β-Si3N4(0001) surface terminated with 6.0 NH2 and 6.0 NH per nm², band of the Si-N stretch of NH2 bonded to Si (mixed with the motion of the slab's own bonds; 2 modes per cell) at the reacting site after the step N-H* + MoCl5 → N-MoCl4* + HCl, 1.5 nm² cell by DFT-PBEsol (remark: the product may have lower forms) => mean bond length ⟨r⟩ of the stretching bonds 1.718 Å